Calculated properties

Compound	Case	Functional	Remark	BE(Ga 2p3/2) relative to E_vac of the surface prior to adsorption (single-line experimental calibration) [eV]
(0001) face of GaN with three quarters of its outermost gallium atoms bound to OH and the remainder to H2O	surface Ga atom (bonded to 3 N, and to Cl of the adsorbate; 1.9 Å below the adsorbate-free surface's top heavy atom) beside reacted SiMe3Cl (split into C3H10OSi (with OH from the slab, with no bond to the surface) and Cl (on Ga)), surface coverage 0.95 nm⁻²	HSE06 ΔSCF on r2SCAN+rVV10 geometries	its lab check passed, but had no case like this; the slab has an unscreened polarization field; the surface is metastable, as it has a lower form; the slab's own field lowers the top's lines by roughly 0.2 eV against the substrate's; its calibration, in a metal, may not carry over; other products may be lower	1122.46
pristine (010) facet of β-phase Ga2O3	surface Ga atom (bonded to 3 O, and to Cl of the adsorbate; 0.1 Å below the adsorbate-free surface's top heavy atom; one of 4 alike) beside reacted Si2Cl6 (split into Cl4Si2 (on O) and 2 × Cl (on Ga)), surface coverage 0.73 nm⁻²	PBEsol ΔSCF on r2SCAN+rVV10 geometries	its lab check passed, but had no case like this; the surface is metastable, as it has a lower form; its calibration, in a metal, may not carry over; other products may be lower	1123.23
clean GaAs(110) surface	surface Ga atom (bonded to 3 As, and to O of the adsorbate; 0.5 Å below the adsorbate-free surface's top heavy atom) beside reacted H2O2 (split into H2O (on Ga) and O (on As and Ga)), surface coverage 0.74 nm⁻²	PBEsol ΔSCF on r2SCAN+rVV10 geometries	its lab check passed, but had no case like this; its calibration, in a metal, may not carry over; other products may be lower	1121.74